Simulation summary

crystal  symmetry  method  result  measured
GaInNAs  Pmn21, No. 31  r2SCAN meta-GGA  lattice parameter a 3.778 Å; unit-cell edge length b 7.472 Å; lattice parameter c 5.310 Å; crystal density 6.058 g/cm^3; mean nearest-neighbour (NN) spacing 2.121 Å; minimum distance from Ga to its nearest neighbors 1.940 Å  -
lanthanum bismuth antimonide LaBi2Sb  C2/m, No. 12  DFT (PBEsol)  lattice parameter a 6.734 Å; unit-cell edge length b 6.746 Å; lattice parameter c 5.132 Å; crystal density 9.667 g/cm^3; mean nearest-neighbour (NN) spacing 3.367 Å; mean Sb–neighbor distance (12 nearest neighbors) 3.458 Å  -
rhodium gold nickel germanide RhAuNi2Ge2  P4mm, No. 99  r2SCAN meta-GGA  lattice parameter a 3.655 Å; lattice parameter c 6.171 Å; crystal density 11.33 g/cm^3; mean nearest-neighbour (NN) spacing 2.392 Å; mean Au–neighbor distance (13 nearest neighbors) 2.855 Å  -
cesium rubidium sulfide CsRbS  P42/mmc, No. 131  HSE06 hybrid DFT  lattice parameter a 5.655 Å; lattice parameter c 7.996 Å; crystal density 3.253 g/cm^3; mean nearest-neighbour (NN) spacing 3.463 Å  -
wurtzite InAs  P63mc, No. 186  r2SCAN meta-GGA  lattice parameter a 4.310 Å; lattice parameter c 7.083 Å; crystal density 5.530 g/cm^3; mean nearest-neighbour (NN) spacing 2.643 Å; mean In–neighbor distance (4 nearest neighbors) 2.645 Å  a = 4.274 Å (wurtzite); InAs (zincblende, F-43m): density = 5.67 g/cm³ (300 K)
Mg-La-Ga compound Mg4LaGa3  P4/mmm, No. 123  r2SCAN meta-GGA  lattice parameter a 4.504 Å; lattice parameter c 8.889 Å; crystal density 4.100 g/cm^3; mean nearest-neighbour (NN) spacing 2.747 Å  -
As2SSe2  R-3m  rev-vdW-DF2  lattice parameter a 3.752 Å; lattice parameter c 27.47 Å; crystal density 5.056 g/cm^3; mean nearest-neighbour (NN) spacing 2.649 Å; minimum distance from Se to its nearest neighbors 2.631 Å; longest Se–X distance (X = first-shell neighbor) 2.631 Å  -
zinc-blende Si0.5Ge0.5  F-43m, No. 216  r2SCAN meta-GGA  lattice parameter a 5.544 Å; crystal density 3.926 g/cm^3; mean nearest-neighbour (NN) spacing 2.400 Å; minimum distance from Ge to its nearest neighbors 2.400 Å; longest Ge–X distance (X = first-shell neighbor) 2.400 Å  -